## alpha-Al$_{2}$O$_{3}$ (space group R$\bar{3}$c, No. 167), carbon–copper defect pair (C$_{\mathrm{O}}$–Cu$_{\mathrm{i}}$), in its lowest form at each charge
HSE06 results
remark: the supercell may bias an open shell's anisotropy; not checked against measurements
slope of the formation energy with tensile biaxial strain in the (001) plane (charge 0): -269 meV/%
slope of the formation energy with tensile strain under uniaxial stress along [100] (charge 0, minimum over orientations): -113 meV/%
slope of the formation energy with tensile strain under uniaxial stress along [100] (charge 0, maximum over orientations): -70 meV/%

## baddeleyite-type HfO$_{2}$, titanium–vacancy defect pair (Ti$_{\mathrm{Hf}}$–V$_{\mathrm{O}}$), in its lowest form at each charge
HSE06 results
remark: the supercell may bias an open shell's anisotropy; not checked against measurements
slope of the formation energy with tensile biaxial strain in the (001) plane (charge +1, Fermi level at the valence band top): 77 meV/%
slope of the formation energy with tensile strain under uniaxial stress along [100] (charge +1, Fermi level at the valence band top): 33 meV/%

## monoclinic Ga$_{2}$O$_{3}$, beryllium–hydrogen defect pair (Be$_{\mathrm{Ga}}$–H$_{\mathrm{i}}$), in its lowest form at each charge
DD-r2SCAN results
remark: the supercell may bias an open shell's anisotropy; not checked against measurements
slope of the formation energy with tensile biaxial strain in the (001) plane (charge +1, Fermi level at the valence band top): 23 meV/%
slope of the formation energy with tensile strain under uniaxial stress along [100] (charge +1, Fermi level at the valence band top): -39 meV/%